{"formula": "Ni5AsTe2", "sg": "Fmmm", "xc": "DFT-LDA", "density of states within about 0.4 eV of the Fermi energy [states/eV per atom]": 0.751}
{"formula": "tetragonal Zr₃Co₂Au", "sg": "P4/mmm", "case": "neutral vacancy on the zirconium sublattice (13-fold site), 24-atom cell", "xc": "DFT (r2SCAN)", "density of states within about 0.4 eV of the Fermi energy [states/eV per atom]": 0.661, "spin polarization around the Fermi energy [%]": 26.15, "total spin magnetic moment of the cell [Bohr magnetons]": 7.912, "largest local magnetic moment (spin contribution) [Bohr magnetons]": 1.360}